Calculations on gaseous Sb(SiH3)3⁻ (doublet, anion of: tris(silyl)antimony) with ωB97X-D3(BJ) yield a Hirshfeld charge on the Sb atom of -0.23 e, a least positive Hirshfeld charge on one silyl ligand of -0.40 e, a most positive Hirshfeld charge on one silyl ligand of -0.18 e, a Hirshfeld spin population on the Sb atom of 0.38, a lowest Hirshfeld spin population on one silyl ligand of 0.06 and a highest Hirshfeld spin population on one silyl ligand of 0.51.
With ωB97X-D3(BJ), we obtain for gaseous SbClBr2⁻ (doublet, anion of: dibromochloroantimony) a Hirshfeld charge on the Sb atom of 0.20 e, a Hirshfeld charge on the Cl atom of -0.26 e, a Hirshfeld charge on each Br atom of -0.47 e, a Hirshfeld spin population on the Sb atom of 0.82, a Hirshfeld spin population on the Cl atom of 0.07 and a Hirshfeld spin population on each Br atom of 0.06.